Calculated properties

crystal & space group & functional & compression modulus [GPa] \\
\hline
trigonal LiAg₂ & P3̄m1, No. 164 & optB88-vdW & 60 \\